Simulation summary

Compound, Symmetry, Case, Method, Remark, Result
rock-salt HfN, Fm-3m, dilute Al solute, r2SCAN, it replaces Hf, ΔH_soln (at solute saturation) 1.50 eV; volume change -5.1 Å³ per solute atom
Zr₂Fe₃Si (zirconium iron silicide), P6₃/mmc, selenium dissolved at low concentration, r2SCAN, it replaces Si, ΔH_soln (at solute saturation) 1.68 eV; volume change 4.5 Å³ per solute atom
AlB2-type MnB2, P6/mmm, dilute Si solute, r2SCAN, it replaces B, ΔH_soln (at solute saturation) 3.01 eV; volume change 10.9 Å³ per solute atom
InHf₂C MAX phase, -, dilute O on the C site, r2SCAN, -, ΔH_soln (at solute saturation) 0.50 eV; volume change -2.7 Å³ per solute atom
ε-CoSi, -, gallium dissolved at low concentration, r2SCAN, it replaces Si, ΔH_soln (at solute saturation) 0.23 eV; volume change 3.0 Å³ per solute atom
Ti₃AlC (titanium aluminum carbide), Pm3̄m, gallium dissolved at low concentration, r2SCAN, it replaces Al, ΔH_soln (at solute saturation) 0.27 eV; volume change -1.1 Å³ per solute atom; binding energy Eb of the most strongly bound adjacent solute–vacancy pair 0.12 eV
L10-ordered GaMn, -, chromium dissolved at low concentration, r2SCAN, it replaces Mn, ΔH_soln (at solute saturation) 0.41 eV; volume change 1.9 Å³ per solute atom; magnetic moment of the solute atom 3.1 Bohr magnetons
LuNi₄B (lutetium nickel boride), P6/mmm, copper dissolved at low concentration, r2SCAN, it replaces Ni, ΔH_soln (at solute saturation) -0.33 eV; volume change 1.3 Å³ per solute atom
Ti-W compound TiW, Fd3̄m, copper dissolved at low concentration, r2SCAN, it replaces Ti, ΔH_soln (at solute saturation) 0.73 eV; volume change -5.1 Å³ per solute atom
Ir₃Si₄ (iridium silicide), Pnma, antimony dissolved at low concentration, r2SCAN, it replaces Si, ΔH_soln (at solute saturation) 1.36 eV; volume change 9.6 Å³ per solute atom
1T-VSe2, P-3m1, dilute Mn solute, r²SCAN+rVV10, it replaces V, ΔH_soln (at solute saturation) -0.10 eV; volume change 2.8 Å³ per solute atom; magnetic moment of the solute atom 3.2 Bohr magnetons
Ti-Re compound TiRe, Pm3̄m, yttrium dissolved at low concentration, r2SCAN, it replaces Re, ΔH_soln (at solute saturation) 2.17 eV; volume change 11.1 Å³ per solute atom; binding energy Eb of the most strongly bound adjacent solute–vacancy pair 0.22 eV
LiTbGe, P-62m, dilute Au solute, r2SCAN, it replaces Ge, ΔH_soln (at solute saturation) -0.22 eV; volume change 3.1 Å³ per solute atom
Ca-Mg-Au compound CaMg₂Au, Cmcm, aluminum dissolved at low concentration, r2SCAN, it replaces Mg, ΔH_soln (at solute saturation) 0.18 eV; volume change -9.5 Å³ per solute atom
ζ-Fe2N-type W₂C, -, gold dissolved at low concentration, r2SCAN, it replaces W, ΔH_soln (at solute saturation) 2.93 eV; volume change 4.0 Å³ per solute atom
B20-type MnGe, -, phosphorus dissolved at low concentration, r2SCAN, it replaces Ge, ΔH_soln (at solute saturation) 0.61 eV; volume change -4.4 Å³ per solute atom
EuZn₂Ge₂ (europium zinc germanide), P4/nmm, dilute B on the Ge site, r2SCAN, -, ΔH_soln (at solute saturation) 1.66 eV; volume change -17.0 Å³ per solute atom
Co₂Ge (cobalt germanide), Pnma, gallium dissolved at low concentration, r2SCAN, it replaces Ge, ΔH_soln (at solute saturation) 0.21 eV; volume change 0.4 Å³ per solute atom
AlTi₂C MAX phase, P6₃/mmc, tantalum dissolved at low concentration, r2SCAN, it replaces Ti, ΔH_soln (at solute saturation) -0.05 eV; volume change -0.5 Å³ per solute atom
Pd₇Se₂ (palladium selenide), P2₁/c, aluminum dissolved at low concentration, r2SCAN, it replaces Se, ΔH_soln (at solute saturation) 0.39 eV; volume change -3.7 Å³ per solute atom
NiAs-type SnAu, -, aluminum dissolved at low concentration, r2SCAN, it replaces Sn, ΔH_soln (at solute saturation) 0.33 eV; volume change -9.4 Å³ per solute atom
L10 PtMn, -, silicon dissolved at low concentration, r2SCAN, it replaces Mn, ΔH_soln (at solute saturation) 0.95 eV; volume change -0.6 Å³ per solute atom
C54 TiGe₂, Fddd, zinc dissolved at low concentration, r2SCAN, it replaces Ge, ΔH_soln (at solute saturation) 0.37 eV; volume change 0.9 Å³ per solute atom
Co-Fe-Al compound Co₂FeAl, Fm3̄m, iridium dissolved at low concentration, r2SCAN, it replaces Co, ΔH_soln (at solute saturation) 0.43 eV; volume change 5.9 Å³ per solute atom; magnetic moment of the solute atom 0.2 Bohr magnetons